DFT results

[r2SCAN+rVV10] Sn3Te2Se (Immm): Sn-5s N(EF) per eV per Sn atom = 0.001, Sn-5p N(EF) per eV per Sn atom = 0.011, Te-5s N(EF) per eV per Te atom = 0.002, Te-5p N(EF) per eV per Te atom = 0.003, Se-4p N(EF) per eV per Se atom = 0.002
[r²SCAN] In₂Sr₂Ba₂N (I4₁/amd): principal EFG component Vzz at the N site = -1.66 ×10²¹ V/m², asymmetry parameter η of the N EFG tensor = 0.00, magnitude of the N quadrupole coupling constant = 0.822 MHz, maximum nitrogen nuclear quadrupole resonance (NQR) frequency = 0.617 MHz